Calculated properties

RPBE run on Cl on the Mo site at the coincidence interface between tetragonal MoSi2(110) and Ta-terminated TaN(0001) in the WC structure, solute coverage 1 atom per 0.71 nm², 4:9 coincidence cell, 0.1° rotation, TaN strained 2.8% and 2.5% (remark: the same calculation in r2SCAN missed its lab check; an idealized interface, with no sites tried inside the TaN; the conductor would break within itself first) finished: Rice-Wang change in the work of separation per solute atom (negative if embrittling) (solute on the MoSi2 fracture surface) = -3.53 eV
DFT (r2SCAN) run on As-for-Si substitution at the Σ5 (210)[001] STGB of fluorite NiSi2, one solute per 1.30 nm² of boundary area (remark: not checked against measurements; the cut leaves faces that lie above the crystal's plain ones) finished: Rice-Wang change in the work of separation per solute atom (negative if embrittling) (solute at its most stable site on either fracture surface) = -1.10 eV, change in the work of separation per area (solute at its most stable site on either fracture surface) = -0.14 J/m², free-surface segregation energy from a substitutional site in bulk NiSi2 (negative if bound) (solute at its most stable site on either fracture surface) = -1.79 eV
DFT-PBEsol run on S replacing Ti at the coherent interface between C54-TiSi2(001) and O-terminated α-quartz SiO2(0001), one solute in every 0.59 nm², 1:1 surface cells coincident, 0.1° twist, SiO2 lattice strained by -2.9% and -3.4%, axes ordered from a (shortest) to c (longest) (remark: the same calculation in r2SCAN missed its lab check; an idealized interface, with no sites tried inside the SiO2; a lower, rearranged form isn't counted; the fracture surfaces are metastable; the conductor would break within itself first; the bare oxygen-rich face may have a lower form) finished: Rice-Wang change in the work of separation per solute atom (negative if embrittling) (solute on the TiSi2 fracture surface) = -3.94 eV
RPBE run on Mo solute at the Σ5(210)[001] STGB in fcc Cu, one solute per 0.86 nm² of boundary area (remark: only its sign in r2SCAN was checked against measurements) finished: Rice-Wang change in the work of separation per solute atom (negative if embrittling) (solute left where the cleavage finds it) = 1.07 eV